{"formula": "tetragonal Sr3Co2O5Cl2", "sg": "I4/mmm", "case": "biaxially strained by +1% in the (001) plane", "xc": "DFT (PBEsol)", "DOS within ~0.4 eV of EF [states/eV per atom]": 0.569, "spin polarization near the Fermi level [%]": -67.73, "strain energy [meV/atom]": 1.689, "mean in-plane stress (negative in compression) [GPa]": 1.660}
{"formula": "orthorhombic ordered Hf0.25Zr0.25Ti0.5GeSi", "sg": "C222", "case": "+1.5% strain along [010], no Poisson relaxation", "xc": "optB88-vdW", "DOS within ~0.4 eV of EF [states/eV per atom]": 0.380}
{"formula": "hexagonal CrMoB4", "sg": "P-6m2", "xc": "DFT (PBEsol)", "DOS within ~0.4 eV of EF [states/eV per atom]": 0.328}
{"formula": "trigonal CoPd3Cu2Sn6", "sg": "P-3m1", "case": "using the CoAu3Cu2Sn6 cell parameters", "xc": "DFT (PBE)", "DOS within ~0.4 eV of EF [states/eV per atom]": 0.545}
{"formula": "orthorhombic InB5P6", "sg": "Amm2", "xc": "PBE+D3(BJ)", "DOS within ~0.4 eV of EF [states/eV per atom]": 0.099}
{"formula": "WTa3Se2Te6", "sg": "P3m1", "xc": "DFT (r2SCAN)", "remark": "doubtful", "DOS within ~0.4 eV of EF [states/eV per atom]": 0.550}
{"formula": "Mo3AlC2 MAX phase", "xc": "DFT-LDA", "DOS within ~0.4 eV of EF [states/eV per atom]": 0.699}
{"formula": "trigonal ordered PtSe1.5Te0.5", "sg": "P-3m1", "xc": "DFT-LDA", "DOS within ~0.4 eV of EF [states/eV per atom]": 0.334}
{"formula": "trigonal Ti3Ta3Al2C4", "sg": "P-3m1", "case": "shear strain of +4.5% between the [1-100] and [0001] directions", "xc": "DFT-LDA", "DOS within ~0.4 eV of EF [states/eV per atom]": 0.315}
{"formula": "trigonal Ti3Mo3Al2C4", "sg": "P3m1", "case": "external pressure of 2.5 GPa", "xc": "DFT (PBEsol)", "DOS within ~0.4 eV of EF [states/eV per atom]": 0.411}
{"formula": "monoclinic NbTi3O8", "sg": "C2/m", "case": "biaxially strained by -1.2% in the (100) plane", "xc": "GFN1-xTB (tight binding)", "remark": "doubtful: the average over energy may be far from the value at the Fermi level itself, and can even change the other way", "DOS within ~0.4 eV of EF [states/eV per atom]": 0.390}
{"formula": "orthorhombic Mg10GaAs", "sg": "Amm2", "xc": "DFT (PBE)", "remark": "doubtful", "DOS within ~0.4 eV of EF [states/eV per atom]": 0.361}
{"formula": "HfZrTa2S8", "sg": "P2/m", "case": "-1% uniaxial strain along [010]", "xc": "DFT (PBE)", "DOS within ~0.4 eV of EF [states/eV per atom]": 0.337}
{"formula": "B2 MnNi", "xc": "DFT-LDA", "remark": "not the ground state", "DOS within ~0.4 eV of EF [states/eV per atom]": 0.952, "max. atomic spin moment ms [μB]": 3.182}
{"formula": "tetragonal SnCdO2", "sg": "P4mm", "case": "external pressure of 3 GPa", "xc": "rev-vdW-DF2", "remark": "doubtful: the average over energy may be far from the value at the Fermi level itself, and can even change the other way", "DOS within ~0.4 eV of EF [states/eV per atom]": 0.307}
{"formula": "Be2NiZnAl2", "sg": "Pm", "case": "at 4 GPa", "xc": "DFT-LDA", "DOS within ~0.4 eV of EF [states/eV per atom]": 0.315}
{"formula": "W2Re2S7Se", "sg": "P3m1", "xc": "optB88-vdW", "DOS within ~0.4 eV of EF [states/eV per atom]": 0.398}
{"formula": "Mn5Si3-type Nb5Si3", "xc": "DFT (PBEsol)", "DOS within ~0.4 eV of EF [states/eV per atom]": 0.684}
{"formula": "tetragonal TiTaMoCo9", "sg": "P4mm", "xc": "DFT (PBEsol)", "DOS within ~0.4 eV of EF [states/eV per atom]": 1.048}
{"formula": "monoclinic W6C5", "sg": "C2/m", "xc": "LAK", "DOS within ~0.4 eV of EF [states/eV per atom]": 0.305}
{"formula": "LiNbP3O10H", "sg": "C2", "case": "on the lattice of LiVP3O10H", "xc": "DFT (PBEsol)", "remark": "doubtful", "DOS within ~0.4 eV of EF [states/eV per atom]": 0.441}
{"formula": "monoclinic GaSiGe2", "sg": "P2", "xc": "DFT (PBE)", "remark": "doubtful", "DOS within ~0.4 eV of EF [states/eV per atom]": 0.334}
{"formula": "rhombohedral ordered Si3.5Ge0.5C3", "sg": "R3m", "case": "external pressure of 4 GPa", "xc": "GFN1-xTB (tight binding)", "DOS within ~0.4 eV of EF [states/eV per atom]": 0.180}
{"formula": "GeSe", "sg": "P63/mmc", "xc": "vdW-DF-cx", "DOS within ~0.4 eV of EF [states/eV per atom]": 0.133, "E − E_rocksalt [meV/atom]": 72.14}
{"formula": "orthorhombic Mn3C", "sg": "Pnma", "xc": "DFT (PBEsol)", "DOS within ~0.4 eV of EF [states/eV per atom]": 1.127}
{"formula": "hexagonal LaAl3C3", "sg": "P6_3/mmc", "case": "external pressure of 9 GPa", "xc": "DFT (r2SCAN)", "DOS within ~0.4 eV of EF [states/eV per atom]": 0.144}
{"formula": "hexagonal Co2PtNiAs2", "sg": "P-62m", "xc": "DFT (r2SCAN)", "remark": "doubtful", "DOS within ~0.4 eV of EF [states/eV per atom]": 0.620}
{"formula": "Cd2SeS", "sg": "P4/mmm", "xc": "vdW-DF", "remark": "doubtful", "DOS within ~0.4 eV of EF [states/eV per atom]": 0.113}
{"formula": "orthorhombic LiLaVAs2", "sg": "Pmmm", "case": "spins antiparallel between neighbouring (010) planes", "xc": "DFT (PBEsol)", "DOS within ~0.4 eV of EF [states/eV per atom]": 0.443, "max. atomic spin moment ms [μB]": 2.070, "total energy referenced to the ferromagnetically initialised calculation [meV per V atom]": -155.0}
{"formula": "tetragonal CaFe2S4", "sg": "I4_1/amd", "xc": "DFT (PBE)", "DOS within ~0.4 eV of EF [states/eV per atom]": 0.658, "max. atomic spin moment ms [μB]": 1.256}
{"formula": "tetragonal Ba2MnHgS4", "sg": "P4/mmm", "case": "spins antiparallel between neighbouring (100) planes", "xc": "DFT (PBE)", "DOS within ~0.4 eV of EF [states/eV per atom]": 0.224, "max. atomic spin moment ms [μB]": 3.521}
{"formula": "TaNbO4", "sg": "P21/c", "case": "on the lattice of TaIrO4", "xc": "DFT (PBE)", "DOS within ~0.4 eV of EF [states/eV per atom]": 0.744}